{"compound": "Nb₃Ru₅Ir₄", "space_group": "Pmmm", "method": "DFT-PBEsol", "remark": "without LO-TO splitting", "highest zone-center phonon [cm⁻¹]": 229}